We ran HSE06 on the (103) surface plane of Cu2BeSnS4 (#121) (terminated by half a plane of Cu, with S beneath, from the bulk band edges) and found that its electron affinity χ is 4.60 eV.